## amorphous SiO₂ with 4.1 Si-CH₃ groups/nm², surface C atom (bonded to 2 H, and to N of the adsorbate; 0.9 Å above the adsorbate-free surface's top heavy atom) beside reacted atomic N (turned into CH3N (with CH3 from the slab, on Si)), at a coverage of 0.69/nm²
PBEsol ΔSCF on r²SCAN+rVV10 geometries results
remark: its lab check passed, but had no case like this; one small patch, and a learned potential made the glass; other products may be lower; about the mean of a spin-split line
EB(C 1s) (adsorbate-free surface E_vac = 0, calibrated to one experimental line): 290.06 eV

## anatase TiO₂(101) without adsorbates, ligand transfer O* + MoF6 → O-MoF5* + F*, which hands F to a top Ti atom (originally bonded to 5 O), surface area of 1.55 nm² per cell
transition-state theory on RPBE//r²SCAN+rVV10 results
remark: not checked against measurements; a barrierless path may exist; a lower path may exist
log10 of the gas-surface reaction rate per open site in s⁻¹ at 1 Torr and 150 °C, gas phase as the initial state: -7.3
log10 of the gas-surface reaction rate per open site in s⁻¹ at 1 Torr and 250 °C, gas phase as the initial state: -5.6
log10 of the gas-surface reaction rate per open site in s⁻¹ at 1 Torr and 350 °C, gas phase as the initial state: -4.5

## unmodified rhodium (111), ordered monolayer of the thiol C7H8S (R-SH → RS* + ½ H2, R = benzyl), 1-molecule cell, 3.22 molecules/nm²
rev-vdW-DF2 results
remark: this kind of calculation missed its lab check
monolayer thickness (top atom of the uncoated surface to top atom of the molecules, excluding H): 5.9 Å

## wurtzite aluminum nitride, Ge(Al)-Ca(Al) associate, charge +1, spin 1/2, about C1 symmetry, nucleus: N with 4 Al at 1.86 to 1.91 Å, 2.79 Å from the atom with the most spin
HSE06 results
principal component of A(¹⁴N) with the smallest absolute value: 0.48 MHz
nitrogen-14 hyperfine interaction tensor eigenvalue with the middle absolute value: 0.49 MHz
largest-magnitude principal value of the ¹⁴N hyperfine tensor: 10.1 MHz
core-polarization correction to the ¹⁴N Fermi-contact hyperfine coupling: -3.04 MHz

## monoclinic (P21/c) ZrO2 with La on 3.12% of the cation sites and V on 3.12% of the cation sites, stress-free, one quasi-random Zr30LaVO64 cell
HSE06 results
remark: not checked against measurements
⟨ε∞⟩: 4.56

## zinc-blende gallium arsenide (space group F-43m), Moᵢ, lowest-energy structure taken separately for each charge
HSE06 results
(+1/0) charge transition level above the VBM at -1.5% hydrostatic volume change: 0.845 eV
(+1/0) charge transition level above the VBM at +1.5% hydrostatic volume change: 0.875 eV
charge transition level ε(+1/0) relative to the VBM at -2% biaxial strain in the (001) plane, most favorable defect orientation: 0.778 eV
charge transition level ε(+1/0) relative to the VBM at +2% biaxial strain in the (001) plane, most favorable defect orientation: 0.760 eV
defect level E(+1/0) − Ev in the most stable orientation, uniaxially stressed along [110] to -1% strain: 0.801 eV
defect level E(+1/0) − Ev in the most stable orientation, uniaxially stressed along [110] to +1% strain: 0.840 eV

## HfSiO4 (space group I41/amd), N on O's site next to P on Si's site, charge +1, Cs symmetry, local vibrational mode: the only one
r²SCAN results
remark: its lab check passed, but had no case like this; may lie within the host's longitudinal optical band
harmonic wavenumber shift Δν for ¹⁵N-for-¹⁴N substitution at the defect's nitrogen atom: -1.5 cm-1

## H at an interstitial site in amorphous In-Ga-Zn oxide (In:Ga:Zn = 1:1:2 at. ratio), structure 4, 162 atoms per cell
HSE06 (relaxed in HSE06) + transition-state theory with r²SCAN prefactors results
remark: a learned potential made the glass; the activation energy is too high, to judge by measurements
log10 of the diffusion pre-exponential factor D0 in cm²/s, charge state +1, 100 to 400 °C: -1.6

## reaction Mo(CH2CHCH2)Cp(CO)2* + O* → MoCp(CO)2* + CH2CH(CH2)O* on Mo(110) precovered with 4.6 O per nm², in-plane cell area 1.75 nm²
optB88-vdW//rev-vdW-DF2 results
remark: the same calculation in rev-vdW-DF2 missed its lab check on clean surfaces' barriers; only an estimate, as no saddle converged; the clean surface's cell may differ in width; the clean surface's value is doubtful
ΔETS relative to the clean surface (gas-phase reference for both): 1.04 eV

## InGaZnO₄ (IGZO) (space group P2/m), v(Zn)-Mg(Zn) associate, ordered cations, spin moment of 1 μB in the -1 charge state and 0 μB in the -2 charge state
HISS + one-dimensional multiphonon theory with HSE06 coupling results
remark: one charge is never the lowest (negative U); the carrier changes its orbital on the way; such values missed their lab check badly, and real capture can be far faster
direct NMP electron capture cross section, 300 K, charge state -1: 2.5e-19 cm²

## NbSi₂ (niobium disilicide) (space group P6₂22)
RPBE on r²SCAN geometries results
heat of formation: -0.5 eV atom⁻¹
expt.: formation enthalpy = -32.1 kcal/mol, or -0.464 eV/atom (298 K)

## gaseous Ni(SiCl3)Cp
PBE0-D3(BJ)//ωB97X-D3(BJ) results
remark: a ground state's spin is unsure
ΔEST (singlet minus triplet): 8.9 kJ mol⁻¹

## reaction Al(N(CH3)2)(CH3)* → Al(N(CH3)2)* + CH3* on Al-terminated D023-ZrAl3(110)
harmonic transition-state theory on RPBE//rev-vdW-DF2 results
log10 of the forward rate constant in s⁻¹ at 200 °C: 4.3
log10 of the forward rate constant in s⁻¹ at 300 °C: 5.7
log10 of the forward rate constant in s⁻¹ at 400 °C: 6.7
lg(k_rev/s⁻¹) at 300 °C, site-normalised, unit coverages: 10.7

## TaN(100) (cubic, clean, distorted), C atom (bonded to 2 C and 2 Co) of intact adsorbed dicobalt hexacarbonyl tert-butylacetylene, at a coverage of 0.65/nm²
r²SCAN ΔSCF on r²SCAN+rVV10 geometries results
remark: its lab check passed, but had no case like this; the thin slab distorts; the surface is metastable, as it has a lower form; a lower magnetic state wasn't used; partly dissociated, with a bond stretched by over 18%; the slab is probably too thin, so it may be 0.4 eV off
C 1s BE (vs. EF, one-point calibration to experiment): 283.71 eV

## β-Si₃N₄(0001) with surface densities of 6.0 nm⁻² for NH₂ and 6.0 nm⁻² for NH, band of the wag of NH2 bonded to Si (mixed with the Si-N stretch of NH2 bonded to Hf and Si; one mode per cell) at the reacting site after the step N-H* + N-Hf(NH2)3* → (N)2Hf(NH2)2* + NH3 (earlier: HfCl4 binds at N-H and loses Cl as HCl, then NH3 replaces the grafted group's Cl with NH2, releasing HCl (three times)), in-plane cell area of 1.5 nm²
PBEsol results
remark: not checked against measurements; the product may have lower forms; rough, from few k-points
IR intensity per cell summed over both in-plane directions: 120 km/mol

## amorphous 3:2:1 indium-gallium-zinc oxide, O atom (neighbours Ga at 1.88 Å (which has 4 O), Ga at 1.88 Å (4 O), Ga at 2.05 Å (5 O)), no defects, quench #3, broadening = 1 eV, energy calibrated to expt. ZnO peak
r²SCAN with half a core hole results
remark: not checked against measurements; a learned potential made the glass
oxygen K-edge photoabsorption cross section at peak 1 of 2: 1.04 Mb
O K-edge XAS intensity at the top of peak 2 of 2 (as a cross section): 1.22 Mb